| compound | system | functional | remark | result |
|---|---|---|---|---|
| CH$_{2}$CCH$_{2}$* on Ir(211) | - | optB88-vdW//rev-vdW-DF2 | the same calculation in rev-vdW-DF2 missed its lab check | adsorption energy (negative if bound) -2.90 eV; formation energy (against CH4(g) and H2(g)) 1.75 eV |
| clean (2 × 1) Si(001) surface | band of the Ge-P stretch of PH2 bonded to Ge (one mode per cell) at the reacting site after the step PH3(g) → PH2* + H* (at the two atoms of one dimer (bare Ge and bare Ge)), in-plane cell area of 2.4 nm² | DFT-PBEsol | the product may have lower forms | mean length of the stretching bonds 2.338 Å |